Calculated properties

Task: estimate the CAM-B3LYP result for BH3S (space group Pmc21).
Answer: computed max. energy gap near EF 9.246 eV and computed gap between the highest occupied and lowest unoccupied levels 9.246 eV

Q: What does HSE06 give for zinc on the copper site (next to 8 Al, 1 Cu and 5 Ir) in Ir2Ni3Cu3Al8 (space group P4mm) (1 in 6)?
A: The N(E) within ~0.4 eV of EF is 0.252 states/eV per atom.

Task: estimate the PBEsol result for sulfur on the nitrogen site (site 1 of 2) in Sc10Ge4N3 (space group I4/mmm) (1 in 6).
Answer: N(E) within ~0.4 eV of EF 0.655 states/eV per atom

Q: What does LDA give for Sc5GaTe4 (space group I4/m)?
A: The N(E) within ~0.2 eV of EF is 0.530 states/eV per atom.

Task: estimate the HSE06 result for Se substituting for O (next to 4 Sc) in ScO2 (space group C2/m) (1 in 16).
Answer: a-axis length 6.993 angstrom, unit cell dimension b 3.397 angstrom, unit cell dimension c 5.823 angstrom, average bond length at the dopant site (4 nearest neighbors) 2.493 angstrom and ΔV_atom/V_atom 9.767 %

Task: estimate the MACE-MPA-0 (machine-learned potential) result for chlorine on the oxygen site in H2Cu3O2F4 (space group P2_1/c) (1 in 8) (remark: not the ground state).
Answer: substitutional energy 1.3 eV

Q: What does r2SCAN give for the (100) surface of Ni2ZrGe2 (space group P4/nmm) (3.8 Å film)?
A: The N(E) within ~0.2 eV of EF is 0.846 states/eV per atom.

Task: estimate the HISS result for ordered Cd0.6Zn0.4Te (space group Cm).
Answer: harmonic mean of the directional hole effective masses 0.243 m₀

Q: What does PET-MAD-S 1.6 (machine-learned potential) give for Rb2NbBr2I4 (space group C2/m)?
A: The formation enthalpy is -1.4 eV per atom.

Task: estimate the HISS result for LaZr2Sn(001) surface (space group Cmcm) (6.6 Å film).
Answer: computed band-gap energy 0.0 eV

Q: What does PBEsol give for ScHf2Zr3N6(010) surface (space group C2/m) (9.6 Å film)?
A: The N(E) within ~0.2 eV of EF is 0.379 states/eV per atom.

Q: What does WC give for CuNO3 (space group R-3c)?
A: The computed max. energy gap near EF is 0.425 eV and the computed gap between the highest occupied and lowest unoccupied levels is 0.425 eV.